First-principles data

1. baddeleyite-type hafnia, Cuᵢ–Ca_Hf, charge +1, atom: Cu with 4 O at 1.82 to 1.85 Å, 1 Ca at 2.56 Å and 1 Hf at 2.59 Å, part of the defect: r2SCAN Bader charge of Cu (ground state) 1.15 e
2. palladium silicide in P-62m, hexagonal, Cu_Pd center, lowest-energy inequivalent site: r2SCAN Bader charge of Cu 0.09 e, magnetic moment of Cu 0 μB, relaxation volume -2.2 Å³, shortest Cu-Si distance 2.44 Å, shortest Cu-Pd distance 2.71 Å
3. adsorbate-free Cu(100), surface Cu atom (bonded to 8 Cu, and to C and Co of the adsorbate; level with the adsorbate-free surface's top heavy atom) beside the adsorbed product of the step CoCp(CO)2 → Co(C5H5)(CO)* + CO*, surface coverage 0.99 nm⁻²: r2SCAN on r2SCAN+rVV10 geometries (remark: the product may have lower forms) Bader charge of Cu (ground state) 0.10 e, Bader charge of Cu (with the core hole, counting its charge) 0.58 e
4. niobium disilicide in P6₂22, hexagonal, Cuᵢ center: r2SCAN Bader charge of Cu -1.61 e, magnetic moment of Cu 0 μB, relaxation volume 16.3 Å³, shortest Cu-Si distance 2.12 Å, shortest Cu-Nb distance 2.68 Å
5. α-cristobalite SiO2(101) with 4.9 single silanols per nm², Cu atom (in CHCuO2; bonded to 2 O and C, and to 2 O of the surface) of the adsorbed product of the step O-Cu(hfac)* + HCOOH → O-Cu(O2CH)* + Hhfac (earlier: Cu(hfac)2 binds at O-H and loses hfac as Hhfac), coverage 0.61 per nm²: r2SCAN on r2SCAN+rVV10 geometries (remark: the product may have lower forms; less sure, as electrons probably drifted into a level that the hole pulls down) Bader charge of Cu (with the core hole, counting its charge) 1.44 e, local spin moment of Cu (with the core hole) 0.04 μB, adsorbate's gain of Bader electrons with the core hole (which overstates the charge transfer) 0.42